{"formula": "MgZn3Se4", "sg": "P-43m", "case": "Ru on Mg's site, an ordered alloy", "xc": "DFT-r2SCAN", "remark": "this charge state isn't settled", "Bader charge of the Ru atom in charge state 0 [e]": 0.65}
{"formula": "Si–O bond cleavage in SiF₃-OSn(OH)₃ (tin silicate cluster model) by OH⁻ in aqueous solution", "case": "3 additional explicit water molecules, 1 M etchant, associative mechanism", "xc": "ωB97M-V/SMD//B3LYP-D4", "remark": "this method missed its lab check; in ωB97M-V/SMD it lies below a neighboring minimum, so is no barrier from that side; includes the metal's uptake of water; the metal may hold too few waters; forms with a further bridge, which can be much lower, were left out", "Gibbs free energy change at 25 °C from the separated reactants to transition state 4 (H-transfer step) [kJ mol⁻¹]": -110.0}
{"formula": "AlN(10-10), with one OH on each top Al and one H on each top N, after adsorbing 8.6 HCl per nm²", "case": "0.93 nm² cell", "xc": "r2SCAN+rVV10", "remark": "a rebuilt layer, which a real surface needn't reach; from a provisional projection; the starting surface has a lower form", "average ICOHP of the H-N bonds for added H coordinated to 1 N [eV]": -8.38, "mean BO(H–N) by ICOBI, added H bonded to 1 N": 0.78}
{"formula": "rutile TiO₂", "case": "Os_Ti center, charge 0, spin 1, about D2h symmetry, nucleus: O with 3 Ti at 1.95 to 1.97 Å, 4.08 Å from the atom with the most spin, mean of 8 alike", "xc": "r2SCAN on HSE06 geometries", "electric quadrupole interaction constant eQV_zz/h of O-17 [MHz]": 1.35, "Voronoi spin population of the atom [electrons]": 0.003}
{"formula": "(101) surface of α-cristobalite SiO₂ with 4.9 Q³ silanols/nm²", "case": "band of the Si-O stretch of OH bonded to Si (mixed with the bend of OH bonded to Si; motion of the slab's own bonds; one mode per cell) at the reacting site before the step O-Hf(OMe)3* + H2S → O-Hf(OMe)2(SH)* + MeOH (earlier: Hf(OMe)4 monomer binds at O-H and loses OMe as MeOH), slab model with a cell area of 1.6 nm²", "xc": "r2SCAN+rVV10", "average length of the bonds undergoing the stretching vibration [Å]": 1.616, "bond-projected interatomic force constant in Cartesian coordinates [eV/Å²]": 27.7, "relative weight of the specified vibration in the band [%]": 37}
{"formula": "amorphous InGaZnO_x (In/Ga/Zn molar ratio 1/4/1)", "case": "O atom (neighbours Ga at 1.80 Å (which has 3 O), Ga at 1.95 Å (5 O), Zn at 1.95 Å (4 O); 2.7 Å from the defect) at an O vacancy (charge +2; the missing O was bonded to 1 In, 1 Ga and 1 Zn; nearest metals Ga at 2.4 Å, Zn at 2.6 Å, In at 2.6 Å, Ga at 2.8 Å and Ga at 2.9 Å), broadening = 1 eV, energy calibrated to expt. ZnO peak", "xc": "r2SCAN with a full core hole", "remark": "such values missed their lab check; a learned potential made the glass", "E_onset (O K-edge, σ = 0.25 Mb) [eV]": 531.34, "centroid energy of the O K-edge absorption spectrum between 528 and 548 eV [eV]": 538.71, "energy position of peak 1 of 4 in the O K-edge X-ray absorption near-edge structure [eV]": 531.8, "hν at the 2nd of 4 O K-edge absorption maxima [eV]": 533.4, "O K-edge photoabsorption peak location (no. 3 of 4) [eV]": 535.2, "E_peak (O K-edge XAS, peak 4 of 4) [eV]": 539.3}
{"formula": "reaction Al(CH3)2Cl* → Al(CH3)2* + Cl* on Al-terminated θ-CuAl2(001) precovered with 2.2 hfac per nm²", "case": "1.83 nm² cell, hfac: hexafluoroacetylacetonate", "xc": "harmonic transition-state theory on rev-vdW-DF2", "remark": "this method missed its lab check on clean surfaces' barriers; the layer rearranges into a lower form than its reference; the layer has a lower arrangement that the search missed; the surface itself rearranges; counts from the reactant's rearranged layer; the top may be too high, as its layer is in a higher form than the reactant's; the search may have missed a lower arrangement of the layer; may be too fast, as any rise to the separated fragments isn't counted", "log10(kf/s⁻¹) at 200 °C": 7.2, "log10(kf/s⁻¹) at 300 °C": 8.2, "log10(kf/s⁻¹) at 400 °C": 8.9}
{"formula": "the reaction AlCl3F* → AlCl3* + F* on Al/Ru-terminated RuAl(110)", "xc": "optB88-vdW//rev-vdW-DF2", "remark": "this method puts whole depositions too far uphill", "reaction energy with each species adsorbed separately [eV]": 0.32}
{"formula": "perovskite BaTiO3 with 2 Gd for Ba and 1 Ba vacancy in 8 formula units", "case": "lowest arrangement found, stress-free, space group P4mm", "xc": "DFT-PBEsol", "remark": "not checked against measurements; functionals give different forms of the perovskite cell", "frequency of the lowest optical mode at Γ in the 39-atom cell without LO-TO splitting [cm-1]": 73, "frequency of the highest zone-center optical mode (39 atoms per cell, no LO/TO splitting) [cm-1]": 808}
{"formula": "F substitutional at the Te site of freestanding single-layer GaTe", "xc": "DFT-HSE06", "q_max (stable charge states) [e]": 1, "most negative stable charge state [e]": -1}
{"formula": "alpha-Al₂O₃", "sg": "No. 167", "case": "Ca_Al-Si_Al complex, charge -1, spin 1/2, about C1 symmetry, nucleus: O with 3 Al at 1.79 to 1.93 Å, 2.29 Å from the atom with the most spin", "xc": "r2SCAN on HSE06 geometries", "remark": "this charge is never the stable one; in a test radical the isotropic part was over 25% off the all-electron value", "isotropic hyperfine parameter a for ¹⁷O [MHz]": -134, "electron–nuclear dipolar coupling constant T for ¹⁷O (A∥ = A_iso + 2T) [MHz]": -15.2}
{"formula": "Si(100)-2×1 fully covered by H-Si-Si-H dimers", "case": "one impact of a neutral 25 eV Ar atom, incident along the surface normal, on a trajectory passing 0.35 Å from the H atom 1.4 Å above the top and 0.28 Å from the Si atom at the top, substrate at 0 K", "xc": "r2SCAN molecular dynamics", "remark": "not checked against measurements; not converged with the k-mesh; one trajectory, not a mean", "number of original slab bonds still broken between the remaining atoms after relaxation": 7, "count of newly formed bonds among the remaining slab atoms after relaxation": 9}
{"formula": "RuCp2 adsorbed on Ru(10-15) precovered with 11.8 H per nm²", "case": "periodic surface cell of 1.69 square nanometres", "xc": "RPBE//rev-vdW-DF2", "remark": "the same calculation in rev-vdW-DF2 missed its lab check on clean surfaces; an adsorbate's ring lies on the surface, and has nearly left its metal", "E_ads (negative if bound) [eV]": 0.64}
{"formula": "HfO2", "sg": "Pca21", "case": "W on Hf's site, charge 0, spin 1, about C1 symmetry, nucleus: Hf with 7 O at 2.03 to 2.25 Å, 3.48 Å from the atom with the most spin", "xc": "DFT-HSE06", "remark": "the electron may be partly the host's own", "Voronoi spin population of the atom [electrons]": 0.003, "Nd↑ − Nd↓ in the atom's PAW sphere [electrons]": 0.002}
{"formula": "glassy Nb₂O₅", "case": "one N2 molecule, at one cell's bottleneck, in a ring of 6 Nb and 6 O atoms, centred 1.72 Å from the nearest atom of the undisturbed glass, closest contact N to O 2.41 Å", "xc": "r2SCAN+rVV10", "remark": "not checked against measurements; a learned potential made the glass", "permeation activation energy EP (maximum along the most favorable pathway through the glass, measured from the free gas) [eV]": 1.80, "bottleneck energy of the easiest diffusion path through the glass, relative to the most stable site [eV]": 1.83, "ΔZPE (permeation barrier) [eV]": 0.06}
{"formula": "glassy InGaZnO₄", "case": "reaction Ga-O + H2O → Ga-OH + H-O of one molecule with one Ga-O bond, one reaction site chosen for a low transition state: 1.91 Å bond, attacked Ga 5-fold coordinated by O, leaving O linked to 2 Ga and 1 In, making angles of 104° and 105° with the bond", "xc": "r2SCAN+rVV10", "remark": "this method missed its lab check on reaction energies; a learned potential made the glass; other bonds change too; the search is unsure in glasses with a metal", "G(products) − G(reactants) at 25 °C with each gas at 1 bar [eV]": -0.09, "G(products) − G(reactants) at 400 °C with each gas at 1 bar [eV]": 0.57, "G(products) − G(reactants) at 900 °C with each gas at 1 bar [eV]": 1.42}
{"formula": "amorphous InGaZnO_x (In/Ga/Zn molar ratio 2/1/2)", "case": "Zn atom (bonded to 5 O; 3.52 Å from the defect) at interstitial H (charge +1; as a hydroxyl; nearest metals Ga at 2.4 Å, Zn at 2.4 Å, Ga at 2.9 Å, Zn at 3.0 Å and In at 3.3 Å)", "xc": "DFT-r2SCAN", "remark": "such values missed their lab check; a learned potential made the glass", "C_Q(⁶⁷Zn) [MHz]": -14.2, "quadrupolar asymmetry parameter ηQ": 0.73}
{"formula": "V_O with 2 N substituting for 2 adjacent O, near the amorphous Al₂O₃/amorphous InGaZnO₄ interface", "case": "within non-crystalline InGaZnO₄, 6.4 Å from interface no. 1", "xc": "TASK", "remark": "one site in one model; a metastable level in HSE06; the glass itself may hold the carrier; includes a wider rearrangement of the stack; an unsure charge correction; the same calculation in HSE06 missed its lab check", "+3/+2 CTL referenced to the VBM of amorphous InGaZnO₄ [eV]": 1.64}
{"formula": "adsorption structure of TaF₅ on bare, non-hydroxylated m-ZrO₂(1̄11)", "case": "adsorbed without dissociation, 0.75/nm²", "xc": "rev-vdW-DF2//r2SCAN+rVV10", "remark": "not checked against measurements; counts from the monomer, though the vapour can be largely dimers", "adsorption energy E_ads (negative = exothermic) [eV]": -2.95}
{"formula": "Nb₂N", "sg": "No. 162", "case": "In diffusing interstitially", "xc": "DFT-r2SCAN", "remark": "not checked against measurements; a lower, disordered structure isn't counted", "activation energy for migration within the (001) plane [eV]": 0.77, "activation energy for migration in three dimensions [eV]": 2.01, "solution energy at the highest saddle point, relative to bulk In [eV]": 9.27, "energy cost of the true interstitial over the most stable form, where it replaces a host atom on its site [eV]": 0.16, "migration barrier for purely interstitial diffusion, without occupying a host lattice site [eV]": 0.61}
{"formula": "Si–N bond scission in SiF₃-N(CH₃)₂, a molecular model of SiCN, via acidic hydrolysis with H₃O⁺ in water", "case": "3 additional explicit water molecules, 1 M etchant, associative mechanism", "xc": "ωB97M-V/SMD//B3LYP-D4", "remark": "this method missed its lab check", "electronic energy of the pre-reaction complex with respect to the separated reactants [kJ mol⁻¹]": -24.5, "ΔE_elec of TS1 (Si–O formation, H transfer) vs. separated reactants [kJ mol⁻¹]": -20.4, "E_elec rel. to isolated reactants (INT, adduct) [kJ mol⁻¹]": -117.0, "E_elec(TS2, Si–N breaking and H transfer) − E_elec(separated reactants) [kJ mol⁻¹]": -50.8, "ΔEel(separated reactants → product complex) [kJ mol⁻¹]": -164.4}
{"formula": "bare (110)-oriented tantalum surface", "case": "surface Ta atom (bonded to 10 Ta, and to O and C of the adsorbate; 0.1 Å above the adsorbate-free surface's top heavy atom; one of 4 alike) beside intact adsorbed Mo(CO)6, surface coverage 0.81 nm⁻²", "xc": "PBEsol ΔSCF on r2SCAN+rVV10 geometries", "remark": "its lab check passed, but had no case like this", "BE(Ta 4f7/2) relative to the Fermi edge with single-line experimental calibration [eV]": 22.28, "tantalum 4f7/2 core-electron binding energy shift (ΔCEBE) from the same level in the substrate [eV]": 0.71}
{"formula": "Cl on O's site in amorphous Ga-Zn oxide (Ga:Zn = 5:1)", "xc": "HSE06 (relaxed in HSE06)", "remark": "a learned potential made the glass; not checked against measurements; the sites that gave a value needn't be typical", "site-to-site spread (1σ) in the reaction energy of filling V_O from ½Cl₂ (empty q = +2, filled q = +1, EF at the CBM) [eV]": 0.71}
{"formula": "substitutional O at the N dangling-bond site (two Si back-bonds) close to the interface of Si₂N₂O and Si(001)", "case": "within non-crystalline Si₂N₂O, 3.2 Å from interface no. 2", "xc": "DFT-HSE06", "remark": "one site in one model; shallow levels aren't counted", "q for all EF within the Si band gap [e]": 0.00}
{"formula": "IrO₂", "sg": "No. 136", "case": "Si_O center, chemical potentials bounded by the elemental phases or spontaneous vacancy formation, competing compounds not considered", "xc": "DFT-r2SCAN", "remark": "not checked against measurements", "solution energy of Si under Ir-rich conditions, relative to bulk Si [eV]": 1.75, "solution energy of Si under O-rich conditions, relative to bulk Si [eV]": 3.18}
{"formula": "HfN", "sg": "No. 225", "case": "vacancy-assisted Os migration, substituting for N, as a complex with a vacant N site", "xc": "optB86b-vdW on r2SCAN geometries", "remark": "the same calculation in r2SCAN missed its lab check", "Q at fixed vacancy concentration [eV]": 3.17}
{"formula": "an O dangling bond (backed by one Si) with added H near the interface of SiO2 on 3C-SiC(001)", "case": "3.6 Å into the amorphous SiO2 from interface 1", "xc": "DFT-r2SCAN", "remark": "one site in one model; its depth differs with its charge; a lower structure may be missing; the same calculation in HSE06 missed its lab check", "passivation reaction energy (negative if exothermic) exchanging atoms with H2 molecules (Fermi level at mid-gap of 3C-SiC) [eV]": -3.13}
{"formula": "glassy Al₂SiO₅", "case": "reaction Al-O + HBr → Al-Br + H-O of one molecule with one Al-O bond, for one 2.09 Å bond chosen for a low-energy transition state, attacked Al bonded to 5 O, leaving O bonded to 1 Si and 2 Al at 92° and 132° to that bond", "xc": "rev-vdW-DF2 on r2SCAN+rVV10 geometries", "remark": "not checked against measurements; a learned potential made the glass; the search is unsure in glasses with a metal", "relative energy ΔE of the reactant complex (free gas + empty glass = 0) [eV]": -0.54}
{"formula": "Rh(100) surface carrying 13.9 adsorbed sulfur atoms per nm², with no termination before adsorption", "case": "reaction H2S(g) → S(surface) + H2(g), in-plane supercell area: 1.15 nm2", "xc": "RPBE//r2SCAN+rVV10", "remark": "r2SCAN+rVV10 missed its lab check; a rebuilt layer, which a real surface needn't reach; r2SCAN+rVV10's magnetism here may be an artefact", "mean energy of reaction for building up this coverage from zero [eV]": -0.98}
{"formula": "Zr_Zn substitutional defect at the 180° DW on (213̄0) in wz-ZnO", "case": "IDB* model, kink interval 2½ cells, step mechanism: kink motion, charge: +2, wall area per defect: 89 Å²", "xc": "HSE06 on r2SCAN+rVV10 geometries", "remark": "not checked against measurements; uncorrected for its images' field, which can attract the wall", "E_bind (defect–wall, positive when attractive) [eV]": 0.264, "abs(ΔE) between the two domains [eV]": 0.002}
{"formula": "wurtzite GaN", "sg": "P63mc", "case": "Li on Ga's site next to S on N's site, charge 0, spin 1/2, about Cs symmetry, nucleus: Ga with 4 N at 1.92 to 1.97 Å, 1.97 Å from the atom with the most spin", "xc": "r2SCAN on HSE06 geometries", "e²qQ/h for ⁶⁹Ga [MHz]": 17.2, "Voronoi spin population of the atom [electrons]": -0.004}
{"formula": "phosphorus substituted on an Si site at the coincidence interface of tetragonal MoSi₂(110) with Si-terminated 3C-polytype SiC(111)", "case": "on the most open Si position, 1 solute per 0.71 nm², 4:9 surface-cell ratio, 0.1° in-plane rotation, SiC under -2% and -2.3% strain", "xc": "DFT-r2SCAN", "remark": "not checked against measurements; an idealized interface, with no sites tried inside the SiC", "energy of the segregated solute minus that of the solute on a substitutional site in bulk MoSi₂ [eV]": -0.25}